A Si atom (bonded to 3 C at 1.89 to 1.95 Å and 1 Si at 2.51 Å; 1.5 Å from the defect's centre; 1.1 Å into the 4H-SiC from the interface) at an O vacancy (charge 0; 0.3 Å into the amorphous SiO2 from the interface) in a stack of SiO2 on 4H-SiC(1-100) was studied in PBEsol ΔSCF on HSE06 geometries (remark: atoms' shifts narrowly missed their lab check; one small model of the interface; the frozen core made Si's shifts 12% too large in test molecules), where its EB(Si 2p, with defect) − EB(Si 2p, same atom without defect) equals -0.52 eV, its initial-state contribution to the Si 2p core-level shift relative to the same atom without the defect equals -0.12 eV and its Si 2p ΔBE, final-state part (with defect minus without, same atom) equals -0.40 eV.